Computed values

Within HSEsol, CsIF₆ (cesium hexafluoroiodate(V)) (#166) is found to have a computed E_gap of 5.2 eV.
Within DFT (r2SCAN), Ba3HfZr2As6 (C2/m) is found to have a computed E_gap of 0.0 eV.
Mg₅SSeTe₃ (#160) (under uniaxial strain of +2.4% in the [11̄00] direction) was studied in optB88-vdW, where its computed E_gap equals 1.8 eV.
Within GW (G0W0@r2SCAN), AlGaBSb₃ (#8) is found to have a computed E_gap of 0.7 eV.
Within LAK, Al₄CuIr₂ (#166) is found to have a computed E_gap of 0.0 eV.
Zn₄Hg₃Te₇ (#160) (ordering with R3m symmetry, 43% of pairs unlike) was studied in hybrid DFT (HSE06), where its computed E_gap equals 0.9 eV.
Within GW (G0W0@r2SCAN), Al₂Te₃ (aluminum telluride) (#109) is found to have a computed E_gap of 2.9 eV. In the lab, Al2Te3 (phase not stated) shows a band gap of 2.4 eV.
TaCoGe2 (P4/nmm) (on the lattice of HfCoGe2) was studied in HSEsol, where its computed E_gap equals 0.0 eV.
C₁₀H₉ClN₂O (#2) was studied in HSE06+D3, where its computed E_gap equals 4.1 eV.
SnCaCs₂O₄ (#1) was studied in HSE12s, where its computed E_gap equals 3.9 eV.
MoSrPO₂ (#123) (pressure: 4 GPa) was studied in PBEsol+DMFT, where its computed E_gap equals 0.0 eV.
Within DFT (PBEsol), Pb₂Tl₂KCs (#99) is found to have a computed E_gap of 0.0 eV.
Within DFT (r2SCAN), Ca2GaNbO6 (I4/m) is found to have a computed E_gap of 4.2 eV.
Au2CdSiS4 (I-42m) was studied in LC-ωPBE, where its computed E_gap equals 6.0 eV.
Mg2GeO4 (I-42d) (+1.5% biaxial strain in the (001) plane) was studied in hybrid DFT (HSE06), where its computed E_gap equals 5.1 eV. In the lab, Mg2GeO4 (spinel, Fd-3m) shows an optical gap of 5.1 eV (film, spectroscopic ellipsometry).
Y₄Sb₃S (#25) (biaxially strained by +1.5% in the (100) plane) was studied in DFT (r2SCAN), where its computed E_gap equals 0.0 eV.
InV₃ (#194) was studied in HISS, where its computed E_gap equals 0.0 eV. When InV3 (phase not stated) is measured, the band gap is 0 eV (a metal, no gap).
Mg₅Hg₂S₄Se₃ (#160) was studied in hybrid DFT (HSE06), where its computed E_gap equals 1.2 eV.
Within LAK, InAuS₂ (#84) is found to have a computed E_gap of 3.1 eV.
Within hybrid DFT (HSE06), α-tungsten trioxide (#130) (under uniaxial strain of +1.2% in the [100] direction) is found to have a computed E_gap of 1.7 eV. As measured, unstrained WO3 (monoclinic, P21/c) has a band gap of 2.8 eV.
Within hybrid DFT (HSE06), Y2ZnSi (P4/mmm) (on the lattice of La2ZnSi) is found to have a computed E_gap of 0.0 eV.
AlIn₂PAs₂ (#6) (under uniaxial strain of +1% in the [001] direction) was studied in DFT (PBEsol), where its computed E_gap equals 0.3 eV.
AgAlS₂ (silver aluminum sulfide) (#43) was studied in hybrid DFT (HSE06), where its computed E_gap equals 3.1 eV. Experiment gives AgAlS2 (chalcopyrite, I-42d) a band gap of 3.13 eV.
InAlPBi (#156) was studied in SCAN+rVV10, where its computed E_gap equals 0.0 eV.